Computed values

SrCaIn4O8 in No. 160 by DFT-r2SCAN (remark: without LO-TO splitting) -> highest zone-center phonon frequency 630 cm-1
ScMoO4F in C2/m by DFT-r2SCAN (remark: without LO-TO splitting) -> highest zone-center phonon frequency 996 cm-1